Task: estimate the DFT-r2SCAN result for orthorhombic TiPdAu<sub>2</sub> in Pmmn.
Answer: density of states within about 0.2 eV of the Fermi energy 0.592 states/eV per atom

Task: estimate the GFN1-xTB (tight binding) result for 2H-NbS<sub>2</sub> (uniaxial [11-20] strain of +1%) (remark: doubtful: it relaxed to a cell whose proportions differ from the given one's by over 8%).
Answer: density of states within about 0.2 eV of the Fermi energy 1.406 states/eV per atom, energy relative to the unstrained structure 0.781 meV per atom and uniaxial stress (+ tensile, − compressive) 1.330 GPa

Task: estimate the optB88-vdW result for trigonal Ru<sub>3</sub>Al<sub>2</sub>Sn in P-3m1.
Answer: density of states within about 0.2 eV of the Fermi energy 0.621 states/eV per atom

Q: What does DFT-HSE06 give for tetragonal TaCuAl in P4/nmm?
A: The density of states within about 0.2 eV of the Fermi energy is 0.431 states/eV per atom.

Task: estimate the DFT-PBEsol result for tetragonal TaRu in P4/nmm (in the unit cell of VRu).
Answer: density of states within about 0.2 eV of the Fermi energy 0.623 states/eV per atom, mean Fermi velocity ⟨v<sub>F</sub>⟩ 4.594 10⁵ m/s, directionally averaged bare plasma frequency 5.993 eV, ħω_p,ab 6.384 eV, c-axis Drude plasma frequency 5.124 eV and orientationally averaged ρλ figure of merit 8.361 10⁻¹⁶ Ω m²

Task: estimate the DFT-PBEsol result for orthorhombic Y<sub>2</sub>Au<sub>2</sub>Ga in Cmmm.
Answer: density of states within about 0.2 eV of the Fermi energy 0.600 states/eV per atom

Task: estimate the DFT-r2SCAN result for orthorhombic CrB<sub>4</sub> in Immm (uniaxial [100] strain of +0.8%).
Answer: density of states within about 0.2 eV of the Fermi energy 0.110 states/eV per atom, energy relative to the unstrained structure 0.704 meV per atom and uniaxial stress (+ tensile, − compressive) 3.687 GPa

Task: estimate the DFT-PBEsol result for rhombohedral LaFeO3 in R-3c.
Answer: density of states within about 0.2 eV of the Fermi energy 0.534 states/eV per atom, spin polarization P close to the Fermi level -62.51 % and highest spin magnetic moment among all atomic sites 2.499 Bohr magnetons
As measured, LaFeO3 (Pnma) has an ordered moment of 4.6 μB (for Fe).

Task: estimate the HSEsol result for cubic Ta<sub>3</sub>As in Pm-3n.
Answer: density of states within about 0.2 eV of the Fermi energy 0.305 states/eV per atom, isotropic shear modulus μ (Hill approximation) 104.5 GPa, isotropic Young's modulus in the Voigt–Reuss–Hill (VRH) scheme 270.2 GPa, c<sub>11</sub> 407.6 GPa, c<sub>12</sub> 121.3 GPa and c<sub>44</sub> 84.55 GPa

Q: What does r²SCAN-L give for trigonal Ba<sub>2</sub>MgSb<sub>2</sub> in P-3m1?
A: The density of states within about 0.2 eV of the Fermi energy is 0.070 states/eV per atom.

Q: What does optPBE-vdW give for hexagonal LaAgPb in P6<sub>3</sub>mc?
A: The density of states within about 0.2 eV of the Fermi energy is 0.200 states/eV per atom.

Q: What does DFT-PBEsol give for tetragonal Ag<sub>4</sub>RhCu in I422?
A: The density of states within about 0.2 eV of the Fermi energy is 0.482 states/eV per atom.

Q: What does MS-PBEl give for orthorhombic MoRu<sub>3</sub> in Pmm2?
A: The density of states within about 0.2 eV of the Fermi energy is 0.882 states/eV per atom and the mean Fermi velocity ⟨v<sub>F</sub>⟩ is 4.545 10⁵ m/s.

Task: estimate the DFT-PBEsol result for hexagonal CoWN<sub>2</sub> in P6<sub>3</sub>mc (remark: not the ground state).
Answer: density of states within about 0.2 eV of the Fermi energy 0.798 states/eV per atom, spin polarization P close to the Fermi level -36.51 %, isotropic shear modulus μ (Hill approximation) 126.2 GPa, isotropic Young's modulus in the Voigt–Reuss–Hill (VRH) scheme 325.8 GPa, c<sub>11</sub> 500.8 GPa and c<sub>12</sub> 156.1 GPa

Task: estimate the HSE12s result for trigonal NbTi<sub>2</sub>RuN<sub>4</sub> in P3m1.
Answer: density of states within about 0.2 eV of the Fermi energy 0.386 states/eV per atom

Q: What does DFT-PBEsol give for cubic LaRu in Pm-3m (in the unit cell of YRu)?
A: The density of states within about 0.2 eV of the Fermi energy is 0.773 states/eV per atom, the mean Fermi velocity ⟨v<sub>F</sub>⟩ is 5.322 10⁵ m/s, the directionally averaged bare plasma frequency is 5.877 eV and the orientationally averaged ρλ figure of merit is 8.326 10⁻¹⁶ Ω m².

Q: What does DFT-r2SCAN give for rhombohedral In<sub>3</sub>GaP<sub>2</sub>Sb<sub>2</sub> in R3m?
A: The density of states within about 0.2 eV of the Fermi energy is 0.023 states/eV per atom.

Task: estimate the DFT-PBEsol result for A15 Ti<sub>3</sub>Pt (-2% biaxial strain parallel to (111)).
Answer: density of states within about 0.2 eV of the Fermi energy 1.163 states/eV per atom, energy relative to the unstrained structure 9.849 meV per atom and mean biaxial stress (tension positive) -5.459 GPa

Q: What does OFR2 give for tetragonal Hf<sub>2</sub>GaSb<sub>3</sub> in P-4m2?
A: The density of states within about 0.2 eV of the Fermi energy is 0.359 states/eV per atom.

Task: estimate the HSEsol result for In3GaNSb3 in Pm.
Answer: density of states within about 0.2 eV of the Fermi energy 0.211 states/eV per atom

Q: What does AM05 give for Mn2InAl in P4/mmm (on the lattice of Mn2InGa)?
A: The density of states within about 0.2 eV of the Fermi energy is 0.449 states/eV per atom, the mean Fermi velocity ⟨v<sub>F</sub>⟩ is 4.023 10⁵ m/s, the spin polarization P close to the Fermi level is -24.54 % and the highest spin magnetic moment among all atomic sites is 2.417 Bohr magnetons.

Task: estimate the DFT-PBEsol result for VPt in P4/mmm (+2% uniaxial strain along [001], other dimensions held).
Answer: density of states within about 0.2 eV of the Fermi energy 0.720 states/eV per atom, mean Fermi velocity ⟨v<sub>F</sub>⟩ 4.530 10⁵ m/s, energy relative to the unstrained structure 7.214 meV per atom and uniaxial stress (+ tensile, − compressive) 8.615 GPa

Q: What does DFT-HSE06 give for cubic YAuAgAl in F-43m (in the unit cell of YAuAgIn)?
A: The density of states within about 0.2 eV of the Fermi energy is 0.338 states/eV per atom and the mean Fermi velocity ⟨v<sub>F</sub>⟩ is 8.017 10⁵ m/s.

Task: estimate the r²SCAN+SOC result for hexagonal MgGa in P-6m2.
Answer: density of states within about 0.2 eV of the Fermi energy 0.342 states/eV per atom and mean Fermi velocity ⟨v<sub>F</sub>⟩ 12.78 10⁵ m/s